First-principles data

## cubic UHf3C4 (I-43m)
r2SCAN meta-GGA results
remark: the magnetic order is undecided
net spin moment: 0.00 Bohr magnetons per atom

## tetragonal CaY6ThON7 (P4/mmm)
r2SCAN+rVV10 results
formation energy from the elements: -2.14 eV atom⁻¹

## GaAl3 (P63/mmc)
r2SCAN meta-GGA results
mean atomic volume: 16.3 Å3/atom

## Ti6PdGe (Pm-3)
r2SCAN meta-GGA results
remark: the magnetic order is undecided
net spin moment: 0.07 Bohr magnetons per atom

## hexagonal Ni3Ga2Sn (P-6m2)
r2SCAN meta-GGA results
net spin moment: 0.00 Bohr magnetons per atom

## tetragonal Sc2HfIr2Au2 (I4/mmm)
r2SCAN meta-GGA results
shear modulus: 50 GPa
elastic modulus: 137 GPa

## CaZr4O9 (C2/m)
r2SCAN meta-GGA results
shear modulus: 58 GPa
elastic modulus: 156 GPa

## rhombohedral AcThB4C2(11-26) surface (R-3m)
r2SCAN meta-GGA results
vacuum work function: 2.81 eV

## Ti25Pd27Sn26 (R3)
r2SCAN meta-GGA results
remark: the magnetic order is undecided
net spin moment: 0.04 Bohr magnetons per atom

## monoclinic Na2FeAlO4 (Pc)
r2SCAN+U results
shear modulus: 35 GPa
elastic modulus: 93 GPa

## orthorhombic WReCo2P2(1 1 2) surface (Pmn21)
r2SCAN meta-GGA results
surface energy σ: 2.04 J/m2

## KNb3Mo2O14 (R-3m)
HSE06 hybrid DFT results
theoretical E_gap: 3.64 eV